DFT results

Task: estimate the HSE06 result for the As_Si–F_C pair in 4H-SiC (P6_3mc, hexagonal) (4H polytype, charge +1, spin 1/2, on the hexagonal site of Si and the quasi-cubic site of C, about C1 symmetry, nucleus: Si with 4 C at 1.88 to 1.90 Å, 2.96 Å from the atom with the most spin) (remark: the isotropic part lacks core polarization).
Answer: ²⁹Si isotropic hf coupling (Axx + Ayy + Azz)/3 -27.4 MHz and A_dip(²⁹Si) (A∥ = A_iso + 2A_dip) -1.97 MHz